Crystal  System  Functional  Remark  kt² [%]
wz-ZnO with a cation-site Cd concentration of 8.33%  (0001)-oriented film at +1% biaxial strain, single Zn₄₄Cd₄O₄₈ special quasirandom structure  r2SCAN+rVV10  not checked against measurements  12.0
wurtzite-phase GaN in which arsenic occupies 4.17% of the anion positions  Ga₄₈N₄₆As₂ periodic cell, no epitaxial constraint, relaxed lattice  DFT-LDA  not checked against measurements  1.7
wz-ZnS with a cation-site Ca concentration of 25%  relaxed lattice parameters and positions (zero stress), one Zn₃₆Ca₁₂S₄₈ SQS, no configurational averaging  DFT-LDA  not checked against measurements  5.1
wurtzite GaN with Ca on 4.17% of the cation sites and Ge on 4.17% of the cation sites  stress-free, one quasi-random Ga44Ca2Ge2N48 cell  DFT (PBEsol)  not checked against measurements  1.7
wurtzite ZnS with Cd on 50% of the cation sites  stress-free, one quasi-random Zn24Cd24S48 cell  DFT (PBEsol)  not checked against measurements  1.0
wurtzite ZnO co-doped with Na (8.33% of cation sites) and Sc (8.33% of cation sites)  relaxed lattice parameters and positions (zero stress), one Zn₄₀Na₄Sc₄O₄₈ SQS, no configurational averaging  DFT (PBEsol)  not checked against measurements  9.8
wurtzite-phase ZnO in which sulfur occupies 8.33% of the anion positions  Zn₄₈O₄₄S₄ periodic cell, no epitaxial constraint, relaxed lattice  HSE06 hybrid DFT  not checked against measurements  6.4
vacancy-compensated Na-doped wurtzite ZnO (Na on 8.33% of cation sites, vacancies on 4.17% of O sites)  relaxed lattice parameters and positions (zero stress), one Zn₄₄Na₄O₄₆ SQS, no configurational averaging  r2SCAN meta-GGA  not checked against measurements  8.3